DFT results

hexagonal Hg3PAs (P-6m2)
functional: DFT-PBEsol
density of states within about 0.2 eV of the Fermi level: 0.291 states/eV per atom